Computed values

Crystal	Symmetry	Case	Theory	Remark	Result
ScPt2Zn	I4/mmm	neutral Zn vacancy, 32-atom cell	r²SCAN	-	average outward relaxation of the first-neighbor shell around the defect -0.025 Å; maximum host-atom displacement 0.142 Å
bismuth niobate (BiNbO4)	No. 2	point defect Ce_Nb (site 2 of 2), substituted fraction x = 1/4	N12	doubtful: it includes the strain energy of another functional's geometry	energy of substitution 0.9 eV
Y3ScO6	No. 148	point defect Ni_Sc (site 1 of 2), substituted fraction x = 1/4	r²SCAN	-	cell length a 9.463 Å; c 10.76 Å; ⟨d⟩ from the doped site to its 6 NNs 2.028 Å; relative variation of the volume per atom -1.397 %
TlCr3Se5	No. 2	point defect Mn_Cr (site 3 of 4), substituted fraction x = 1/12	LDA	-	DOS within ~0.4 eV of EF 0.311 states/eV per atom; spin polarisation near the Fermi level 73.34 %; net μ_spin per cell 36.96 μ_B; maximum site-projected spin moment 3.988 μ_B